Calculated properties

Cs2TlNiO4 (Aem2, orthorhombic) by r2SCAN+U -> net magnetization 0.00 Bohr magnetons per atom
Li3FePtO5 (C2/m, monoclinic) by a learned potential, which relaxed it where DFT didn't -> V (MLIP-relaxed) 9.13 Å3/atom, MLFF formation energy at the MLFF-optimized geometry -1.674 eV atom⁻¹, energy above the hull after geometry optimization with a machine-learning force field alone 46 meV/atom